Simulation summary

When a Sn atom (bonded to 4 Cl, and to O of the surface) of intact adsorbed SnCl4 on (101) surface of α-cristobalite SiO₂ with a single-silanol density of 4.9 nm⁻² (coverage 0.61 × 10¹⁴ cm⁻²) is calculated with HSE06 ΔSCF on r2SCAN+rVV10 geometries (remark: its lab check passed, but had no case like this; its calibration, in a metal, may not carry over), the Sn 3d5/2 XPS binding energy referred to the vacuum level of the surface before adsorption and calibrated to a single measured peak is 494.03 eV.